Calculations on vanadium on the Ti site in tetragonal strontium titanium oxide (spin magnetic moments of 1 and 2 μB in charge states 0 and -1, respectively) with r2SCAN (remark: depends on the cell's size; may include a distortion of the host itself; such values missed their lab check) yield a reorganisation energy λ for q = 0, starting at the q = -1 equilibrium geometry of 0.72 eV, a SHR in charge state 0, from the geometry of charge state -1 of 24, an effective phonon energy at charge 0, 0/-1 configuration coordinate of 20 meV, a reorganisation energy λ for q = -1, starting at the q = 0 equilibrium geometry of 0.66 eV, a SHR in charge state -1, from the geometry of charge state 0 of 24 and an effective phonon energy at charge -1, 0/-1 configuration coordinate of 17 meV.
With LAK on r2SCAN geometries, we obtain for an O atom (bonded to 2 In and 2 Ga; to 1 In and 2 Ga without the defect; 2.58 Å from the defect) at an O vacancy with one H 2.6 Å away (charge -1; as H on metal; the missing O was bonded to 3 In and 1 Ga; the metals nearest to the vacant site are In at 1.7 Å, Ga at 2.2 Å, In at 2.2 Å, Ga at 2.5 Å and Ga at 3.5 Å) in amorphous In-Ga oxide (In:Ga = 2:1) (remark: such values missed their lab check; a learned potential made the glass; metals trap two of the electrons, and in HSE06 such forms are almost never as stable as charge +1; the sign means little, as η is near 1) a ¹⁷O quadrupole coupling C_Q (eQV_zz/h) of 2.38 MHz.